Simulation summary

When cubic Ag$_2$Mg$_3$Te$_4$ (space group P-43m) is calculated with r2SCAN+rVV10, the hydrogenic donor ionization energy E$_D$ is 16.4 meV, the hydrogenic donor radius is 40.7 Å and the effective static dielectric constant seen by a point charge is 10.9.
We ran r2SCAN on monoclinic NaCa$_4$Mg$_2$ScS$_8$ (space group C2/m) and found that its hydrogenic donor ionization energy E$_D$ is 74.9 meV, its hydrogenic donor radius is 7.4 Å and its effective static dielectric constant seen by a point charge is 13.1.